Computed values

* LaPt6Ge3Si [P-6m2, no. 187], V_Ge× defect, 33 atoms per supercell: DFT-r2SCAN mean outward shift of the defect site's first shell of neighbours 0.014 Å, largest shift of a host atom 0.228 Å
* ScHfCu [I4mm, no. 107], Hf_Sc× defect, 27 atoms per supercell: DFT-r2SCAN mean outward shift of the defect site's first shell of neighbours -0.036 Å, largest shift of a host atom 0.117 Å